DFT results

oxygen vacancy in low-density amorphous InGaZnO4 (4.75 g/cm³), realization no. 6 of the 168-atom cell by HSE06 (relaxed in HSE06) + transition-state theory with r2SCAN prefactors (remark: a learned potential made the glass; not checked against measurements) → activation energy of the defect's diffusivity (charge +2, 100 to 400 °C) 1.82 eV, log10 of the diffusivity's Arrhenius prefactor in cm²/s (charge +2, 100 to 400 °C) 0.0
H interstitial in amorphous In-Ga-O (In:Ga = 1:1), average of all samples by DD-PBE0 + transition-state theory with r2SCAN prefactors (remark: a learned potential made the glass; the activation energy is too high, to judge by measurements) → activation energy of the defect's diffusivity (charge +1, 100 to 400 °C) 1.45 eV
O vacancy in amorphous In–Ga–Zn–O with a cation ratio In:Ga:Zn of 1:4:1, realization no. 7 of the 174-atom cell by r2SCAN + transition-state theory (remark: a learned potential made the glass; not checked against measurements) → activation energy of the defect's diffusivity (charge +2, 100 to 400 °C) 1.55 eV, log10 of the diffusivity's Arrhenius prefactor in cm²/s (charge +2, 100 to 400 °C) -2.6
missing oxygen atom in amorphous Ga-Zn oxide with an Ga-to-Zn atomic ratio of 5:1, realization no. 2 of the 174-atom cell by HISS + transition-state theory with r2SCAN prefactors (remark: a learned potential made the glass; not checked against measurements) → activation energy of the defect's diffusivity (charge +2, 100 to 400 °C) 2.06 eV, log10 of the diffusivity's Arrhenius prefactor in cm²/s (charge +2, 100 to 400 °C) -0.1
H interstitial in amorphous In-Zn-O (In:Zn = 1:1), average of all samples by DD-PBE0 + transition-state theory with r2SCAN prefactors (remark: a learned potential made the glass; the activation energy is too high, to judge by measurements) → activation energy of the defect's diffusivity (charge +1, 100 to 400 °C) 1.16 eV
missing oxygen atom in amorphous In-Ga oxide with an In-to-Ga atomic ratio of 3:1, realization no. 3 of the 180-atom cell by DD-PBE0 + transition-state theory with r2SCAN prefactors (remark: a learned potential made the glass; not checked against measurements) → activation energy of the defect's diffusivity (charge +2, 100 to 400 °C) 1.27 eV, log10 of the diffusivity's Arrhenius prefactor in cm²/s (charge +2, 100 to 400 °C) -1.3